{"compound": "LaY2RhPd2Al3", "space_group": "Amm2", "system": "-3% uniaxial strain along [001]", "method": "DFT (r2SCAN)", "cell volume per atom [Å³/atom]": 20.2}
{"compound": "CuLa3SiS7", "space_group": "P6_3", "method": "DFT (r2SCAN)", "cell volume per atom [Å³/atom]": 22.7}
{"compound": "BaCsH3", "space_group": "Pm-3m", "method": "DFT (PBEsol)", "remark": "without LO-TO splitting", "highest Γ-point phonon frequency [1/cm]": 982}
{"compound": "PdCaSi", "space_group": "P2_1/c", "method": "DFT (r2SCAN)", "cell volume per atom [Å³/atom]": 19.6}
{"compound": "Al2CdC", "space_group": "P6_3/mmc", "system": "lattice parameters set to GaAl2C values", "method": "AM05", "D(E) averaged from about 0.2 eV below to about 0.2 eV above E_F [states/eV per atom]": 0.311}
{"compound": "Cd4Bi2O", "space_group": "I4/mmm", "method": "mBEEF", "D(E) averaged from about 0.2 eV below to about 0.2 eV above E_F [states/eV per atom]": 0.284}
{"compound": "AsAl3N2P2", "space_group": "P3m1", "method": "PET-OMat-S (machine-learned potential)", "elastic tensor component C11 [GPa]": 158.1, "elastic tensor component C12 [GPa]": 61.85, "elastic tensor component C13 [GPa]": 25.93, "elastic tensor component C33 [GPa]": 54.59, "elastic tensor component C44 [GPa]": -9.75}
{"compound": "CsNa2Bi", "space_group": "Fm-3m", "method": "DFT (LDA)", "remark": "without LO-TO splitting", "highest Γ-point phonon frequency [1/cm]": 132}